Ga vacancy with added H near the interface of Al<sub>2</sub>O<sub>3</sub> on As-terminated In<sub>0.5</sub>Ga<sub>0.5</sub>As(001), interface 1 (Al<sub>2</sub>O<sub>3</sub> on the upper As-terminated In<sub>0.5</sub>Ga<sub>0.5</sub>As(001) face), 5.4 Å into the In<sub>0.5</sub>Ga<sub>0.5</sub>As / TASK (remark: one site in one model; a metastable level in HSE06; the same calculation in HSE06 missed its lab check) / transition level above valence band of In0.5Ga0.5As (-1/-2): 0.18 eV